compound, system, theory, remark, transition-state energy (relative to the separated reactants) [eV], activation barrier (from the adsorbed state) [eV], "shift of the transition-state energy by the inhibitor (inhibited less uninhibited surface, each at its best site) [eV]"
clean TiN(100), "reaction Mo(PhEt)2 → Mo(PhEt)* + PhEt* (Mo(PhEt)2 = bis(ethylbenzene)molybdenum) at a full inhibitor layer of acetylacetone (enol) (bound by Hacac → C5H7O2* + ½ H2; 3.4 per nm²), simulation cell cross-section 1.78 nm²", r2SCAN+rVV10, "not checked against measurements; a surface atom is drawn up, over an unknown barrier; from a constrained structure, not a true saddle", 7.28, 7.95, 7.30